Calculated properties

## TaW2MoP4 in P3m1, No. 156, B-on-P substitution (B_P) (next to 3 Mo and 3 W), 1-in-16 replacement
HISS results
near-Fermi-level density of states (DOS, window half-width ≈ 0.4 eV): 0.313 states/eV per atom

## (001)-oriented Ti2Ta2C3 surface in C2/m, No. 12, slab thickness = 15.5 Å
r2SCAN results
calculated energy gap: 0.0 eV

## calcium nitride in P-3m1, No. 164
LDA results
E_f: -1.0 eV atom⁻¹
measured: Ca3N2 (Ia-3): formation enthalpy = -103.2 kcal/mol, or -0.895 eV/atom

## β-copper(I) iodide in P-3m1, No. 164, freestanding sheet, 2 layers thick
r2SCAN+D3(BJ) results
energy of cleavage: 0.3 J/m2